| crystal | symmetry | method | result |
|---|---|---|---|
| SrMgI4 | P2/m | r2SCAN+rVV10 | electron effective mass 0.40 m₀ |
| orthorhombic La₂MgS₄ | Pnma | r2SCAN+rVV10 | per-atom electron population of the occupied La(5d) states 1.7; per-atom electron population of the occupied La(4f) states 0.2; lanthanum 4f band centre (filled states only, valence band top at zero) -0.71 eV; per-atom electron population of the occupied S(3p) states 4.9; sulfur 3p band centre (filled states only, valence band top at zero) -1.16 eV |
| RbLu(SO4)2 | P2/c | DFT-r2SCAN | rigidity modulus 24.7 GPa; elastic modulus 60.6 GPa; Poisson coefficient 0.23; theoretical density 4.45 g/cm^3; bulk modulus 34.0 GPa; universal anisotropy index (5G_V/G_R + K_V/K_R − 6) 0.86 |
| orthorhombic AlGeI | Cmcm | DFT-HSE06 | calculated minimum direct band gap 0.99 eV; calculated band gap including spin-orbit coupling 0.97 eV; calculated smallest direct gap including spin–orbit coupling (SOC) 0.97 eV |
| tetragonal Sc₄HfNi₅ | P4/mmm | DFT-r2SCAN | reflectance (λ = 450 nm) 37 %; reflectance (λ = 550 nm) 34 %; reflectance (λ = 633 nm) 35 %; reflectance (λ = 650 nm) 37 % |
| orthorhombic Ca₂Au₂In | Immm | DFT-r2SCAN | Au–Au nearest-neighbor distance 2.77 Å; shortest Au–In distance 2.84 Å; shortest Ca–Au distance 3.15 Å |
| V3AuC | Pm-3m | DFT-r2SCAN | mean Bader effective charge Q_B of V 1.24 e; mean Bader effective charge Q_B of Au -1.68 e; mean Bader effective charge Q_B of C -2.05 e |
| orthorhombic V₁₁Co | Immm | DFT-r2SCAN | C44 30.3 GPa; C55 77.4 GPa; C66 36.7 GPa |